CeCo₂P₂ [I4/mmm, no. 139] | GGA-PBEsol | net magnetic moment 0.24 μB/atom
NiRh₂Zn₃ [P4/mmm, no. 123], at the lattice parameters of NiAu₂Zn₃ | r2SCAN+SOC | theoretical band gap 0.00 eV
LaAgOSe [P4/nmm] | r2SCAN+D3(BJ)-ATM | formation energy -2.24 eV/atom
PtNiCu₂ [I-4m2, no. 119] | GGA-PBEsol (remark: doubtful) | mean Fermi velocity 1.880 10⁵ m/s